Computed values

* H2O2(ad) → 2 OH(ad) on Mo(110) (PF3 precoverage: 3.6 nm⁻²), in-plane cell area 1.12 nm²: harmonic transition-state theory on rev-vdW-DF2 (remark: this method missed its lab check on clean surfaces' barriers; a lower path, on which other bonds change too, may exist; no saddle, as the path falls straight to the products; may be too fast, as any rise to the separated fragments isn't counted; a reactant or product has no intact minimum) lg(k_rev/s⁻¹) at 300 °C, site-normalised, unit coverages -34.7
* monoclinic HfO2 (P21/c), Al replacing Hf adjacent to Al replacing Hf (AlHf–AlHf), charge -1, spin 1/2, about C1 symmetry, nucleus: Hf with 7 O at 2.02 to 2.32 Å, 2.18 Å from the atom with the most spin: r²SCAN on HSE06 geometries (remark: this charge is never the stable one) net unpaired spin inside the atomic Voronoi polyhedron -0.005 electrons
* zinc-blende BN, Ge replacing B (GeB), net charge +1 e: PBEsol (partly with r²SCAN force constants) + T-matrix (remark: not checked against measurements; the defect's scattering is probably a little low; a charged defect's resonance can depend on the cell's size; from a small supercell, whose images affect the defect strongly) lowest resonance frequency of phonon scattering from scattering phase shifts, sharp and broad resonances alike 7.6 THz
* wurtzite GaN (P63mc), Ca on Ga's site next to interstitial F, charge -2, Cs symmetry, local vibrational mode: the 5th highest of 8 found about its light atoms, mostly of atoms other than the defect's F, in a phonon gap: r2SCAN (remark: its lab check passed, but had no case like this; further local modes may be missing) harmonic wavenumber shift Δν for ¹⁵N-for-¹⁴N substitution at one nitrogen atom 2.40 Å from the defect's fluorine -5.4 1/cm
* tetragonal Ru2Al3 (I4/mmm), C bound to the Ru vacancy, C coordinated by 4 Ru and 1 Al, one Al displaced from its lattice site onto the Ru sublattice: r2SCAN smallest ħω of the three localized C modes in a rigid host lattice 64 meV, C vibrational energy ħω (middle of three modes, frozen host lattice) 66 meV, highest of the three localised-mode energies of carbon (frozen host) 66 meV
* wet-chemical Si-H bond oxidation by aqueous H2O2 in a Si(SiH3)3-H cluster representing silicon, microsolvated by 2 additional waters, etchant at 1 mol L⁻¹, alternative to the lowest-energy path found, oxidation in a single step: DLPNO-CCSD(T)/CBS//B3LYP-D4 plus ωB97M-V/SMD solvation (remark: this method missed its lab check; a closed shell was kept, though an open one is lower) Gibbs free energy barrier at 25 °C (largest rise from the reactants or any preceding minimum) 142.1 kJ/mol
* F_O in amorphous In-Ga-Zn-O (In:Ga:Zn = 1:3:6): r2SCAN (remark: a learned potential made the glass; not checked against measurements) site-to-site standard deviation of the oxygen vacancy filling energy (from ½F2, charge 0 → +1, EF at the conduction band minimum) 0.36 eV, site-to-site standard deviation of the oxygen vacancy filling energy (from ½F2, charge +2 → +1, EF at the conduction band minimum) 0.27 eV
* HfSiO4 (I41/amd), F on O's site next to Ti on Hf's site, charge 0, spin 1/2, about Cs symmetry, nucleus: O with 1 Si at 1.63 Å, 1 Ti at 2.11 Å and 1 Hf at 2.25 Å, 2.11 Å from the atom with the most spin, mean of 2 alike: r²SCAN on HSE06 geometries (remark: in a test radical the isotropic part was over 25% off the all-electron value) a_iso(¹⁷O) 5.32 MHz, anisotropic ¹⁷O hyperfine coupling constant b (A∥ = a + 2b) -0.52 MHz
* rhombohedral LaAlO3 (R-3c), F on O's site next to a vacancy of La, in its lowest form at each charge: DD-r²SCAN (remark: rough, as the host's stress is far from linear; the supercell may bias an open shell's anisotropy; not checked against measurements) formation energy shift per percent of tensile biaxial (001) strain, q = -1, at EF = EV 21 meV/%, minimum ∂E_form/∂ε over orientations, uniaxial tension along [100] with lateral relaxation, charge state -1, Fermi level at Ev -31 meV/%, formation energy change per unit tensile strain under [100] uniaxial stress, highest value over orientations, q = -1, EF at the valence band maximum 45 meV/%
* zinc-blende InP (F-43m), vacancy of In next to interstitial H, charge -1, spin 1/2, about Cs symmetry, nucleus: P with 3 In at 2.51 to 2.53 Å, 4.04 Å from the atom with the most spin, mean of 2 alike: r²SCAN on HSE06 geometries net unpaired spin inside the atomic Voronoi polyhedron 0.028 electrons
* zinc-blende Si0.5Ge0.5, Mn in an interstitial position (Mn_i), an ordered alloy, charge +2, spin 5/2, about Td symmetry, nucleus: Mn with 4 Si at 2.51 to 2.52 Å and 6 Ge at 2.83 Å, part of the defect and with the most spin: r²SCAN on HSE06 geometries (remark: transition-metal guests' couplings missed their lab check; the orbital term is left out, and may be large) A_iso(⁵⁵Mn) -47.9 MHz, ⁵⁵Mn dipolar HFC constant (A∥ − A_iso)/2 0.00 MHz
* α-cristobalite SiO2(101) slab with single (Q3) silanols at a coverage of 4.9 nm⁻², C atom (in C10H25HfN2O; bonded to 3 H and C; one of 5 alike) of the adsorbed product of the step O-Hf(NEtMe)3* + tBuOH → O-Hf(NEtMe)2(OtBu)* + HNEtMe (earlier: Hf(NEtMe)4 binds at O-H and loses NEtMe as HNEtMe), surface concentration Γ = 0.61 nm⁻²: HSE06 ΔSCF on r²SCAN+rVV10 geometries (remark: not checked against measurements; the product may have lower forms) core-level C 1s binding-energy shift (relative to C bonded to 3 H and C in gaseous tBuOH) -0.55 eV
* Si-I, O in an interstitial position adjacent to substitutional S (O_i–S_Si), minimum-energy configuration at every charge state: DD-r²SCAN V_rel (q = 0) 4.3 Å^3, (dE_f/dε_∥)_min over orientations, (001) biaxial strain, tension positive, q = 0 -118 meV/%, upper bound over defect orientations of the formation energy change per unit tensile biaxial strain in the (001) plane, defect charge 0 135 meV/%, dE_f/dε for uniaxial stress ∥ [110] (ε > 0 in tension, q = 0, min. over orientations) -86 meV/%, rate of change of the formation energy with uniaxial-stress tensile strain along [110], q = 0, highest value over orientations 108 meV/%
* gaseous TeOF3, name: trifluorooxotellurium: G0W0@ωB97X-D3(BJ)//ωB97X-D3(BJ) (remark: not checked against measurements) BE of occupied level 7 (levels counted from the highest, degeneracies grouped) 15.4 eV, BE of occupied level 8 (levels counted from the highest, degeneracies grouped) 15.7 eV, BE of occupied level 9 (levels counted from the highest, degeneracies grouped) 16.3 eV, BE of occupied level 10 (levels counted from the highest, degeneracies grouped) 16.9 eV, BE of occupied level 11 (levels counted from the highest, degeneracies grouped) 17.1 eV, BE of occupied level 12 (levels counted from the highest, degeneracies grouped) 17.7 eV
* wurtzite InN (P63mc), Mo on In's site, charge +3, no free-carrier scattering, 1e20 defects/cm³, averaged over directions: HSE06 (partly with r²SCAN force constants) + T-matrix and Boltzmann transport (remark: the same calculation in r2SCAN missed its lab check on dopants that give free carriers; the defect's scattering is probably a little low; the change in the bonds probably reaches beyond the atoms calculated; from a small supercell, whose images affect the defect strongly) κph at 300 K for a 20 nm phonon-boundary scattering length 8.72 W m⁻¹ K⁻¹, κph at 300 K for a 100 nm phonon-boundary scattering length 17.3 W m⁻¹ K⁻¹, κph at 300 K for a 1000 nm phonon-boundary scattering length 32.6 W m⁻¹ K⁻¹
* reactant complex of the gas-phase ligand exchange Ni(acac)2 + AlH(CH3)2 → NiH(acac) + Al(acac)(CH3)2, triplet; acac: acetylacetonate: ωB97X-D3(BJ) Ni-O bond length (bond that breaks during the reaction) 2.01 angstrom, Ni-O MBO (bond broken on reaction) 0.71, Al-H bond length (bond that breaks during the reaction) 1.60 angstrom, Al-H MBO (bond broken on reaction) 0.96, Ni–H distance (bond formed in the reaction) 3.98 angstrom, Ni-H MBO (bond formed on reaction) 0.00